Relaxed structures from a DFT study of an O vacancy near the interface of HfO2/SiO2 on Si0.75Ge0.25(001) strained to Si

They can include metastable forms and reference structures, such as a clean host or a free molecule. Learned potentials proposed many of the starting structures, and made any amorphous part.

A reaction's end (Ge22H5Hf33O129Si100, net moment 1 μB), relaxed in r2SCAN under constraints:
289
Lattice="10.8885 0 0 0 10.8885 0 1.0626 -0.3853 38.1647" pbc="T T T"
O 2.843 2.782 0.092
O 8.312 8.151 0.138
Si 4.052 3.876 0.232
Si 9.481 9.284 0.21
Si 1.597 1.763 0.342
Si 2.005 7.073 0.305
Si 4.073 9.406 0.293
Si 7.209 6.994 0.414
Si 7.508 1.817 0.5
Si 9.147 3.589 0.498
Si 0.25 8.155 1.512
Ge 2.832 0.074 1.558
Si 8.523 0.069 1.648
Si 5.682 2.792 1.62
Ge 5.593 8.198 1.642
Ge 8.309 5.408 1.749
Si 3.078 5.524 1.651
Ge 0.072 2.774 1.778
Si 4.299 1.396 2.953
Ge 1.562 4.232 3.011
Si 9.813 6.811 2.977
Si 1.523 9.542 2.985
Ge 7.024 9.634 2.982
Si 6.919 4.112 3.149
Si 4.34 6.827 3.124
Si 9.77 1.315 3.19
Si 5.62 0.065 4.389
Si 8.35 2.737 4.444
Ge 2.938 2.76 4.373
Si 2.917 8.223 4.386
Ge 8.408 8.184 4.364
Si 0.264 -0.021 4.486
Si 0.208 5.531 4.45
Si 5.656 5.496 4.529
Si 1.594 1.393 5.821
Si 6.979 1.393 5.773
Si 4.264 4.131 5.802
Si 9.739 4.123 5.797
Si 1.57 6.88 5.774
Si 7.047 6.856 5.84
Si 9.745 9.546 5.792
Si 4.29 9.574 5.785
Ge 8.362 0.031 7.156
Si 2.973 0.071 7.185
Ge 5.617 2.747 7.166
Si 0.216 2.761 7.177
Ge 2.911 5.509 7.179
Si 8.415 5.503 7.191
Si 5.663 8.223 7.183
Ge 11.074 8.177 7.191
Si 9.742 1.402 8.545
Si 4.295 1.403 8.61
Si 1.547 4.136 8.57
Ge 7.006 4.151 8.564
Si 4.321 6.848 8.562
Si 9.727 6.832 8.623
Ge 1.574 9.599 8.564
Si 7.013 9.566 8.582
Si 11.042 0.039 9.935
Si 2.949 2.826 9.929
Si 5.699 0.064 9.954
Ge 8.37 2.734 9.974
Si 5.635 5.5 9.966
Si 11.1 5.48 9.974
Ge 2.969 8.204 9.973
Si 8.365 8.219 9.97
Si 1.549 1.435 11.167
Si 9.711 4.146 11.319
Si 1.568 6.839 11.35
Si 6.987 6.86 11.312
Si 4.378 9.595 11.303
Si 7.01 1.381 11.421
Si 4.314 4.146 11.386
Si 9.699 9.586 11.38
Ge 2.964 0.139 12.524
Ge 11.062 2.7 12.6
Ge 8.332 5.504 12.722
Si 2.977 5.564 12.733
Si 11.103 8.218 12.7
Si 8.346 0.025 12.833
Si 5.671 2.766 12.792
Ge 5.686 8.229 12.767
Ge 1.577 4.108 13.945
Si 1.644 9.642 13.896
Si 4.295 1.356 14.092
Si 9.756 1.376 14.129
Si 9.746 6.886 14.09
Si 6.984 4.138 14.206
Si 4.236 6.953 14.203
Ge 7.035 9.565 14.369
Si 0.552 0.228 15.325
Si 2.675 2.528 15.275
Si 10.915 5.261 15.264
Si 8.7 3.022 15.412
Si 3.25 8.802 15.373
Si 5.052 10.446 15.427
Si 5.843 5.813 15.469
Si 8.265 7.882 15.637
O 1.587 1.414 15.787
O 9.816 4.158 15.858
O 7.078 6.797 15.891
H 0.789 5.909 16.35
O 3.163 3.29 16.626
O 11.181 10.282 16.718
H 5.289 -0.005 16.833
O 8.17 2.264 16.767
O 2.453 8.663 16.836
O 5.14 5.498 16.906
O 8.909 8.125 17.134
Si 1.273 9.408 17.692
O 5.949 3.195 17.815
Si 2.639 3.441 18.149
Si 7.441 2.63 18.181
O 1.19 4.146 18.183
Si 5.242 4.591 18.228
O 10.061 5.973 18.191
Si 9.786 7.556 18.382
O 11.208 8.328 18.431
H 9.621 3.52 18.494
O 2.68 1.993 18.836
O 3.763 4.378 18.85
Si 10.629 4.565 18.784
O 1.996 10.33 18.807
O 7.182 1.294 19.053
O 6.155 5.292 19.369
Si 2.063 0.79 19.702
O 8.976 7.756 19.801
O 11.433 1.26 20.058
O 6.656 9.927 20.188
Si 7.456 0.451 20.396
O 10.764 4.728 20.381
O 9.081 0.292 20.522
Si 6.427 5.071 20.948
O 2.91 0.552 21.052
Si 10.348 1.01 21.204
O 7.856 4.443 21.328
Si 9.18 7.962 21.396
Hf 5.971 8.698 21.528
O 5.268 4.103 21.579
O 6.381 6.576 21.591
O 7.034 1.129 21.794
O 3.227 5.708 21.835
O 10.343 8.934 21.75
Hf 9.764 4.438 21.993
O 4.096 8.178 22.031
O 10.022 2.395 22.06
O 9.329 6.54 22.225
O 2.849 3.096 22.344
O 1.506 7.64 22.337
O 7.844 8.497 22.258
Si 3.884 4.322 22.353
O 10.975 0.242 22.493
Si 2.974 7.133 22.541
O 5.343 10.233 22.752
Hf 3.149 0.988 22.959
O 11.311 4.786 23.32
Hf 0.664 9.198 23.298
Hf 7.589 6.57 23.47
O 2.554 9.913 23.458
Hf 6.561 0.79 23.695
O 4.902 1.92 23.754
O 1.575 1.763 23.889
O 3.841 4.56 24.012
O 6.466 4.959 23.978
Hf 10.42 1.498 24.117
O 8.869 4.813 24.114
O 5.861 7.567 24.13
O 8.392 1.925 24.156
O 3.325 7.167 24.215
Hf 1.848 3.776 24.343
Hf 4.408 9.153 24.296
O 11.442 7.788 24.838
Hf 10.426 5.985 24.91
O 8.708 7.389 24.941
O 10.63 10.562 24.899
Hf 5.034 5.887 25.137
O 6.205 10.091 25.059
O 3.707 0.291 25.22
Hf 7.499 3.556 25.161
O 10.994 3.032 25.42
O 1.375 5.434 25.645
O 6.577 1.619 25.711
Hf 4.542 2.157 25.889
O 2.714 2.963 26.064
O 5.585 3.97 26.086
Hf 2.147 7.274 26.179
O 3.708 8.729 26.203
O 6.678 6.247 26.479
O 3.757 5.98 26.667
O 8.596 9.727 26.677
O 9.78 5.958 26.779
Hf 8.288 7.546 26.941
Hf 6.812 10.603 26.919
O 1.447 0.737 27.016
O 1.272 9.082 27.035
Hf 10.513 10.381 26.956
O 7.988 3.719 27.056
Hf 3.01 10.434 27.072
O 9.915 1.415 27.196
Hf 0.929 2.678 27.323
O 4.684 0.847 27.517
O 6.49 8.778 27.725
Hf 6.498 4.877 28.041
O 1.942 6.868 28.239
O 9.964 7.909 28.184
O 7.258 1.094 28.354
O 10.379 3.878 28.365
Hf 8.865 2.46 28.537
O 2.233 3.753 28.483
O 4.898 3.627 28.606
Hf 3.373 5.434 28.656
O 8.009 6.138 28.702
Hf 9.942 5.82 28.919
O 5.218 6.349 29.01
O 2.761 9.687 29.034
O 10.609 10.299 29.039
Hf 0.824 8.476 29.143
Hf 5.591 1.842 29.367
O 0.915 1.833 29.511
O 7.29 3.438 29.56
Hf 5.76 8.288 29.554
O 5.403 10.45 29.826
O 3.721 1.474 30.059
O 11.059 6.903 30.279
O 9.268 1.849 30.433
Hf 2.348 2.935 30.366
O 2.9 5.076 30.544
O 7.376 8.173 30.535
Hf 10.89 0.457 30.749
Hf 3.6 10.329 30.684
O 9.528 4.637 30.898
O 4.395 8.435 31.051
O 0.908 9.329 31.051
O 5.841 2.478 31.399
Hf 7.918 3.215 31.554
O 1.938 0.827 31.766
O 1.044 3.658 31.815
Si 10.566 4.475 32.117
Si 7.703 8.376 32.104
O 3.49 3.348 32.239
O 7.066 4.901 32.235
Hf 11.156 7.839 32.309
O 9.872 0.069 32.443
O 2.385 7.181 32.422
O 9.164 7.813 32.37
O 7.456 9.923 32.479
Hf 2.504 5.153 32.624
Si 4.825 2.572 32.678
O 7.795 1.679 32.789
O 11.225 5.783 32.786
O 6.49 7.562 32.918
O 3.204 9.809 32.862
O 4.257 1.087 33.047
Si 8.399 0.221 33.088
O 4.716 5.913 33.104
Hf 4.047 7.921 33.122
Si 2.742 0.448 33.154
O 9.744 3.561 33.217
Si 6.366 5.909 33.252
O 5.435 3.295 34.007
O 11.192 8.7 34.095
O 1.921 0.759 34.474
O 2.429 5.17 34.588
O 8.252 0.044 34.713
O 7.178 5.814 34.665
Si 9.969 3.414 34.879
O 3.407 7.583 34.978
O 11.497 2.864 35.214
O 8.776 2.488 35.419
O 9.63 4.895 35.419
O 9.252 7.452 35.402
O 3.48 2.527 35.487
Si 5.106 2.781 35.538
Si 10.751 8.121 35.528
Si 1.948 1.945 35.592
Si 8.483 6.042 35.621
Si 2.43 6.423 35.608
Si 7.796 1.221 35.722
O 6.183 1.547 35.677
O 11.811 6.955 35.889
O 5.442 3.782 36.785
O 10.814 9.2 36.773
O 1.854 1.265 37.059
O 2.844 5.862 37.081
O 7.873 5.974 37.126
O 8.122 0.765 37.228
H 10.708 3.64 37.345
H 5.787 9.597 37.252
O 4.021 7.923 37.978

A reaction's end (Ge22H5Hf33O129Si100, net moment 1 μB), relaxed in r2SCAN:
289
Lattice="10.8885 0 0 0 10.8885 0 1.0626 -0.3853 38.1647" pbc="T T T"
O 2.852 2.786 0.089
O 8.321 8.154 0.135
Si 4.06 3.881 0.228
Si 9.489 9.288 0.206
Si 1.605 1.767 0.34
Si 2.013 7.077 0.302
Si 4.082 9.41 0.29
Si 7.217 6.998 0.411
Si 7.517 1.822 0.497
Si 9.157 3.594 0.495
Si 0.259 8.161 1.509
Ge 2.842 0.079 1.555
Si 8.532 0.073 1.645
Si 5.692 2.798 1.617
Si 3.087 5.529 1.647
Ge 5.603 8.204 1.64
Ge 8.319 5.412 1.746
Ge 0.082 2.779 1.776
Si 4.309 1.401 2.95
Ge 1.573 4.237 3.009
Si 9.823 6.816 2.974
Si 1.533 9.546 2.983
Ge 7.035 9.639 2.98
Si 6.93 4.116 3.146
Si 4.35 6.831 3.122
Si 9.78 1.319 3.187
Si 5.631 0.07 4.386
Si 8.361 2.741 4.442
Ge 2.95 2.765 4.371
Si 0.219 5.537 4.448
Si 2.928 8.228 4.383
Ge 8.42 8.189 4.361
Si 0.275 -0.016 4.483
Si 5.668 5.501 4.527
Si 1.606 1.399 5.818
Si 6.991 1.398 5.771
Si 4.276 4.136 5.8
Si 9.751 4.128 5.795
Si 1.582 6.885 5.772
Si 7.059 6.862 5.838
Si 4.302 9.579 5.783
Si 9.758 9.551 5.789
Ge 8.375 0.036 7.154
Si 2.985 0.077 7.183
Si 0.229 2.767 7.175
Ge 5.631 2.752 7.165
Ge 2.923 5.514 7.177
Si 8.428 5.509 7.189
Si 5.676 8.229 7.181
Ge 11.087 8.183 7.189
Si 9.755 1.408 8.543
Si 4.309 1.408 8.607
Si 1.561 4.141 8.569
Ge 7.02 4.157 8.562
Si 9.741 6.837 8.621
Si 4.334 6.853 8.56
Ge 1.587 9.605 8.562
Si 7.027 9.571 8.581
Si 11.055 0.045 9.931
Si 2.965 2.831 9.927
Si 5.713 0.07 9.953
Ge 8.386 2.741 9.972
Si 5.648 5.506 9.965
Si 11.114 5.487 9.972
Ge 2.983 8.21 9.971
Si 8.378 8.222 9.969
Si 1.564 1.44 11.163
Si 9.728 4.153 11.318
Si 1.583 6.845 11.349
Si 7.001 6.863 11.313
Si 4.393 9.6 11.3
Si 7.025 1.388 11.418
Si 4.329 4.152 11.386
Si 9.713 9.591 11.377
Ge 2.979 0.144 12.519
Ge 11.083 2.709 12.596
Ge 8.346 5.506 12.724
Si 2.993 5.571 12.734
Si 11.118 8.225 12.698
Si 8.361 0.033 12.829
Si 5.687 2.772 12.792
Ge 5.701 8.235 12.767
Ge 1.595 4.115 13.949
Si 1.661 9.648 13.893
Si 4.309 1.361 14.088
Si 9.778 1.384 14.12
Si 9.758 6.894 14.087
Si 7.004 4.137 14.214
Si 4.253 6.957 14.206
Ge 7.049 9.575 14.364
Si 0.57 0.239 15.318
Si 2.697 2.536 15.279
Si 10.927 5.269 15.259
Si 8.725 3.018 15.417
Si 3.262 8.806 15.373
Si 5.064 10.452 15.424
Si 5.866 5.821 15.469
Si 8.281 7.899 15.633
O 1.604 1.425 15.787
O 9.833 4.162 15.863
O 7.099 6.808 15.886
H 0.805 5.924 16.336
O 3.202 3.285 16.631
O 11.193 10.294 16.71
H 5.303 0.002 16.829
O 8.209 2.24 16.767
O 2.459 8.668 16.832
O 5.177 5.506 16.914
O 8.919 8.156 17.13
Si 1.285 9.424 17.687
O 5.998 3.2 17.787
Si 7.438 2.557 18.157
Si 2.684 3.464 18.154
O 1.284 4.258 18.191
Si 5.296 4.588 18.225
O 10.086 6.007 18.173
Si 9.794 7.583 18.379
O 11.212 8.363 18.442
Si 10.661 4.573 18.719
O 2.663 2.021 18.848
O 2.02 10.351 18.789
H 8.252 3.492 18.944
O 3.831 4.362 18.863
O 7.144 1.236 19.023
O 6.214 5.267 19.373
Si 2.061 0.801 19.7
O 8.976 7.765 19.795
O 11.422 1.243 20.053
O 6.648 9.898 20.193
O 10.708 4.681 20.335
Si 7.437 0.428 20.385
O 9.064 0.298 20.512
Si 6.423 5.066 20.963
O 2.905 0.56 21.05
Si 10.336 1.005 21.199
O 7.838 4.449 21.398
Si 9.179 7.962 21.391
Hf 5.959 8.686 21.544
O 5.253 4.101 21.572
O 6.36 6.574 21.589
O 10.338 8.939 21.746
O 7.011 1.121 21.776
O 3.213 5.707 21.834
Hf 9.766 4.433 21.986
O 4.078 8.178 22.023
O 10.016 2.39 22.057
O 9.336 6.538 22.215
O 2.838 3.095 22.346
O 1.49 7.634 22.342
O 7.842 8.485 22.258
Si 3.872 4.322 22.352
O 10.962 0.239 22.491
Si 2.961 7.132 22.541
O 5.325 10.236 22.752
Hf 3.144 0.985 22.958
O 11.31 4.784 23.312
Hf 0.654 9.199 23.299
Hf 7.591 6.557 23.457
O 2.545 9.911 23.457
Hf 6.552 0.79 23.686
O 4.896 1.922 23.752
O 1.569 1.757 23.887
O 3.836 4.561 24.01
O 6.46 4.957 23.98
Hf 10.413 1.496 24.113
O 8.383 1.919 24.146
O 8.868 4.809 24.116
O 5.857 7.567 24.114
O 3.319 7.168 24.214
Hf 1.843 3.772 24.34
Hf 4.4 9.154 24.298
O 11.435 7.788 24.841
Hf 10.423 5.983 24.906
O 8.7 7.382 24.934
O 10.625 10.561 24.898
Hf 5.031 5.89 25.132
O 6.202 10.091 25.052
O 3.704 0.289 25.218
Hf 7.495 3.553 25.156
O 10.989 3.032 25.416
O 1.371 5.433 25.641
O 6.572 1.618 25.705
Hf 4.539 2.159 25.886
O 2.709 2.961 26.061
O 5.581 3.97 26.085
Hf 2.141 7.272 26.177
O 3.705 8.727 26.204
O 6.671 6.251 26.476
O 3.753 5.98 26.663
O 8.593 9.725 26.671
O 9.777 5.959 26.776
Hf 8.285 7.544 26.935
Hf 6.811 10.604 26.912
O 1.443 0.737 27.015
O 1.27 9.083 27.034
Hf 10.51 10.38 26.954
O 7.984 3.719 27.051
Hf 3.006 10.435 27.071
O 9.911 1.414 27.192
Hf 0.926 2.678 27.32
O 4.679 0.849 27.514
O 6.486 8.781 27.721
Hf 6.494 4.877 28.036
O 1.938 6.867 28.236
O 9.961 7.91 28.18
O 7.254 1.095 28.348
O 10.375 3.879 28.361
Hf 8.861 2.46 28.533
O 2.229 3.754 28.48
O 4.895 3.629 28.605
Hf 3.371 5.434 28.652
O 8.006 6.139 28.697
Hf 9.939 5.821 28.915
O 5.215 6.351 29.007
O 2.758 9.687 29.032
O 10.605 10.3 29.037
Hf 0.821 8.476 29.141
Hf 5.588 1.842 29.364
O 0.913 1.834 29.509
O 7.288 3.439 29.556
Hf 5.759 8.29 29.551
O 5.401 10.452 29.823
O 3.719 1.475 30.057
O 11.055 6.904 30.276
O 9.265 1.85 30.429
Hf 2.346 2.936 30.363
O 2.898 5.077 30.541
O 7.375 8.175 30.532
Hf 10.888 0.459 30.746
Hf 3.598 10.33 30.682
O 9.527 4.638 30.895
O 4.394 8.437 31.048
O 0.906 9.33 31.048
O 5.84 2.479 31.395
Hf 7.917 3.216 31.55
O 1.937 0.828 31.765
O 1.044 3.659 31.812
Si 10.566 4.476 32.114
Si 7.703 8.378 32.101
O 3.49 3.349 32.236
O 7.067 4.902 32.233
Hf 11.156 7.84 32.306
O 9.871 0.071 32.441
O 2.385 7.182 32.419
O 9.163 7.816 32.368
O 7.455 9.926 32.477
Hf 2.504 5.154 32.622
Si 4.824 2.573 32.675
O 7.795 1.681 32.787
O 11.225 5.784 32.783
O 6.49 7.564 32.915
O 3.203 9.81 32.859
O 4.256 1.088 33.044
Si 8.398 0.223 33.086
O 4.717 5.914 33.102
Hf 4.047 7.922 33.118
Si 2.741 0.449 33.152
O 9.745 3.562 33.215
Si 6.367 5.911 33.25
O 5.437 3.295 34.004
O 11.194 8.701 34.092
O 1.923 0.76 34.473
O 2.43 5.172 34.586
O 8.252 0.046 34.71
O 7.181 5.817 34.663
Si 9.971 3.416 34.877
O 3.408 7.586 34.975
O 11.499 2.866 35.212
O 8.779 2.49 35.417
O 9.633 4.897 35.417
O 9.255 7.455 35.4
O 3.482 2.53 35.484
Si 5.109 2.784 35.535
Si 10.754 8.123 35.526
Si 1.951 1.947 35.59
Si 8.485 6.045 35.619
Si 2.432 6.426 35.605
Si 7.798 1.223 35.721
O 6.186 1.55 35.676
O 11.813 6.956 35.888
O 5.447 3.787 36.781
O 10.819 9.204 36.769
O 1.859 1.268 37.058
O 2.85 5.866 37.078
O 7.878 5.978 37.124
O 8.127 0.768 37.227
H 5.797 9.6 37.249
H 10.721 3.648 37.343
O 4.031 7.926 37.975
